Calculated properties

compound, space group, method, computed lowest direct band-gap energy E_dir [eV]
Ca2PF, R-3m, LDA, 0.912
ordered Cd0.25Zn0.75Te, No. 156, PBE0@PBE, 2.514